Calculated properties

compound & symmetry & case & method & work function [eV] \\
\hline
Zr4BN2(201) surface & Cmmm & - & r2SCAN & 3.37 \\
ThHf3N5(132) surface & Cmcm & - & r2SCAN & 1.97 \\
Pd6CuGa2(301) surface & P42/mnm & - & r2SCAN & 4.83 \\
YNi4Si(221) surface & Cmmm & non-spin-polarized & r2SCAN & 3.95 \\